DFT results

Crystal & Symmetry & experimental value & Method & Elastic shear modulus [GPa] & Elastic modulus [GPa] \\
\hline
NbLiRb$_{2}$S$_{4}$ & P$\bar{1}$ & - & r²SCAN+rVV10 & 10 & 27 \\
UPt3 & P63/mmc & - & r2SCAN & 42 & 119 \\
InFe$_{2}$Sc$_{6}$ & Immm & - & r2SCAN & 36 & 92 \\
MnSrN$_{2}$ & P2$_{1}$/c & - & r2SCAN & 28 & 75 \\
Gd$_{2}$CuO$_{4}$ (gadolinium cuprate) & I4/mmm & - & r2SCAN & 69 & 181 \\
BeCdGe2As4 & I-4 & - & r²SCAN+rVV10 & 42 & 104 \\
Mo$_{11}$Ta$_{5}$ & P4/mmm & - & r2SCAN & 114 & 298 \\
Mn$_{2}$SrAs$_{2}$ & I4/mmm & - & r2SCAN & 22 & 58 \\
CuTi$_{5}$Sb$_{3}$ & P6$_{3}$/mcm & - & r2SCAN & 76 & 191 \\
Sr5Bi2Te2Se6 & P-3m1 & - & r²SCAN+rVV10 & 24 & 59 \\
chalcopyrite copper indium telluride & - & Young's modulus 64 GPa (chalcopyrite, ultrasound) & r²SCAN+rVV10 & 22 & 57 \\
SnLa$_{2}$S$_{5}$ & Pbam & - & r²SCAN+rVV10 & 40 & 104 \\
Pt5InAs & P4/mmm & - & r²SCAN+rVV10 & 68 & 186 \\
BiRh$_{2}$Li & Fm$\bar{3}$m & - & r²SCAN+rVV10 & 27 & 77 \\
W & Im-3m & shear modulus 150 GPa (soft), Young's modulus 400 GPa (bcc) & r2SCAN & 162 & 417 \\
Ag2PdP2O7 & C2/c & - & r²SCAN+rVV10 & 16 & 42 \\
AlScCO & R$\bar{3}$m & - & r2SCAN & 130 & 316 \\
ordered Al$_{2}$CSe$_{0.5}$S$_{0.5}$ & R3m & - & r2SCAN & 26 & 65 \\
AlCo$_{2}$Er$_{2}$ & Immm & - & r2SCAN & 35 & 92 \\
Zr2Nb2C3 & C2/m & - & r2SCAN & 141 & 344 \\
BiPtLi & F$\bar{4}$3m & - & r2SCAN & 19 & 52 \\
AlV & Cmmm & - & PBEsol & 85 & 215 \\
Y$_{2}$O$_{4}$ & C2/m & - & r2SCAN & 48.5 & 131 \\
ZnAlAsS & R3m & - & r2SCAN & 40 & 102.2 \\
BeTa$_{4}$B$_{3}$ & Amm2 & - & r2SCAN & 215 & 512 \\
Ti$_{2}$ZrGe & Cmcm & - & r2SCAN & 72 & 182 \\
NaSnS2 & R-3m & - & r²SCAN+rVV10 & 28 & 70 \\
Ge2Te3 & C2 & - & r2SCAN & 7 & 17 \\
ZnV$_{2}$O$_{6}$ (zinc metavanadate) & Pbcn & - & r²SCAN+U & 62 & 166 \\
Sc$_{2}$BiO$_{2}$ & I4/mmm & - & r2SCAN & 36 & 94 \\
Fe$_{4}$MnTi & P$\bar{3}$m1 & - & r2SCAN & 56 & 145 \\
Ti$_{4}$InN$_{3}$ & P6$_{3}$/mmc & - & r2SCAN & 143 & 348 \\